A neutral Br vacancy defect (Vac_Br) (site 2 of 2) in AuFr₄Br₃ (space group Cmmm, orthorhombic) (32-atom simulation cell) was studied in SCAN+rVV10, where its total magnetic moment per cell equals 1 μB and its maximum local spin moment equals 0.013 μB.

Nb incorporated on the Mg sublattice (Nb_Mg) (site 2 of 2) in Mg₂SiO₄ (magnesium orthosilicate) (space group P3̄m1, trigonal) (1 of 12 replaced) was studied in PBEsol, where its total magnetic moment per cell equals 3 μB and its maximum local spin moment equals 1.595 μB.